Computed values

triclinic ordered Cs$_{2}$SeTe$_{1.5}$S$_{0.5}$ in P1
functional: rSCAN
remark: doubtful: it includes the strain energy of another functional's geometry
energy of mixing from Cs2SeS2 and Cs2SeTe2 in the Cmc21 structure: 12.39 meV/atom